At the r2SCAN meta-GGA level, an interstitial phosphorus atom in N1 Ta1 (P-6m2, #187) (lowest-energy site, kick-out configuration: P on N site with the N atom ejected, P coordinated by 1 N and 6 Ta, host N off lattice sites) shows a shortest P-N interatomic distance of 2.14 Å, a shortest P-Ta interatomic distance of 2.32 Å and a distance from P to the nearest ideal N lattice site (vacant) of 0.01 Å. According to r2SCAN meta-GGA, H solute at the bcc W Σ13 (510)[001] STGB (interstitially segregated, 3.91 solute atoms per square nanometre) has a d$_{min}$(H-W) of 1.94 Å, a H solute Bader net charge of -0.46 e and a solute-induced expansion normal to the boundary (relative to the clean boundary) of 0.05 Å. At the r2SCAN meta-GGA level, antipolar orthorhombic (Pbca) ZrO2 with Sc on 6.25% of the cation sites and H on 3.12% of the anion sites (stress-free, one quasi-random Zr30Sc2O62H2 cell) (remark: not checked against measurements) shows an energy difference from the polar Pca2_1 phase, E − E(Pca2_1) of -8.4 meV per formula unit. According to r2SCAN meta-GGA, GaAs:Sc (F-43m, [Sc] = 1.4×10²¹ cm⁻³, 6.25% of the Ga sublattice) (periodic dopants in charge state q = 0, undoped lattice parameters from r2SCAN, w/o SOC) (remark: not checked against measurements) has a L-valley energy relative to the conduction band minimum in the undoped host of 0.411 eV and a conduction valley shift (E$_L$ − E$_c$)_doped − (E$_L$ − E$_c$)_undoped of -0.090 eV. According to LDA on r²SCAN+rVV10 geometries, an unsupported (101) thin film of I41/amd anatase TiO$_2$ with a thickness of 6 metal-atom layers (p(2×1), clean surfaces, 2 substitutional Ga at Ti sites with 1 O vacancy per 39 Å² cell, dopants in the middle of the film) (remark: not checked against measurements) has a solution energy (taking up β-Ga2O3 and giving off rutile TiO2) of 0.931 eV per Ga and an absolute change in vacuum-level offset upon doping of 0.06 eV. According to r2SCAN meta-GGA, SiGe (F-43m) with Be on 6.25% of the Ge sites (1.5×10²¹ cm⁻³) (ordered alloy, periodic array of neutral dopants, at the undoped r2SCAN lattice, no spin-orbit coupling) (remark: not checked against measurements) has a calculated undoped band-gap energy E$_{g0}$ of 0.774 eV. At the PBEsol with a finer k-mesh on r²SCAN+rVV10 geometries level, a slab of Pca2_1 Hf$_{0.5}$Zr$_{0.5}$O$_2$(111) in contact on both sides with the (111) surface of short-circuited platinum electrodes (6 cation planes thick, ordered alloy, fcc Pt strained to fit the film, abrupt single-domain model, polarization counted from cubic fluorite, with 1/2 O removed and 1/2 N added for each outermost cation at its top interface, polarized toward the top interface) (remark: the same calculation in HSE06 missed its lab check; an electrode reconstructed) shows a Φ$_n$ (P pointing away from the interface) of 2.07 eV, a φ$_{Bn}$ at the interface where P points from the film into the electrode of 1.88 eV, a hole barrier Φ$_h$ at the interface with negative bound polarization charge of 1.95 eV and a p-type Schottky barrier with polarisation pointing towards the interface of 2.14 eV. According to RPBE//r²SCAN+rVV10, 4H-SiC(11-20) + 7.5 HF/nm² (adsorbed on the bare surface) (1.07 nm² surface cell) (remark: r2SCAN+rVV10 missed its lab check on level shifts) has a shift of the vacuum level from the unmodified surface, relative to the potential deep in the slab of 0.40 eV. At the binary-encounter-Bethe (BEB) theory on G0W0 levels//ωB97X-D3(BJ) level, gaseous Mo(CO)2(CNMe) (name: dicarbonyl(methyl isocyanide)molybdenum) (remark: not checked against measurements) shows an electron collisional ionisation rate coefficient in a Maxwellian plasma with kT_e = 2 eV of 2.1e-15 m³/s, an electron collisional ionisation rate coefficient in a Maxwellian plasma with kT_e = 3 eV of 9.9e-15 m³/s, an electron collisional ionisation rate coefficient in a Maxwellian plasma with kT_e = 5 eV of 4.3e-14 m³/s and an electron collisional ionisation rate coefficient in a Maxwellian plasma with kT_e = 10 eV of 1.7e-13 m³/s. At the LAK on r²SCAN geometries level, an In atom (bonded to 5 O at 2.07 to 2.21 Å) in indium gallium oxide (amorphous, 1 In per 2 Ga) (defect-free quenched configuration #8) (remark: such values missed their lab check, which had only other elements; a learned potential made the glass; the sign means little, as η is near 1) shows a ¹¹⁵In quadrupolar coupling constant C_Q of -184 MHz. At the r²SCAN+rVV10 level, a V_O–NH complex near the a-HfO$_2$/monolayer WS$_2$ interface (distance from interface 1 into the amorphous HfO$_2$: 1.1 Å) (remark: one site in one model; the defect moves or rebonds away from this site; a lower structure may be missing; the passivant doesn't stay bonded at the defect; not checked against measurements) shows a binding energy (positive if bound) relative to a free NH radical, charge +2 before and after of 2.52 eV and a binding energy (positive if bound) relative to a free NH radical (Fermi level at the VBM of monolayer WS2) of 2.52 eV. According to optB86b-vdW on r²SCAN geometries, yttrium diffusing by the vacancy mechanism in Al3 Nb1 (I4/mmm, #139) (on the Al sublattice, in a pair with one Al vacancy) (remark: the same calculation in r2SCAN missed its lab check) has an extrinsic diffusion activation energy (fixed vacancy concentration) of 1.31 eV.